Calculated properties

TPSS run on tetragonal WSO₂ (space group P4/mmm, no. 123) (remark: doubtful: it includes the strain energy of another functional's geometry) finished: alloy formation enthalpy from the Pm3̄m parent compounds WO₃ and WS₃ = 18.23 meV per atom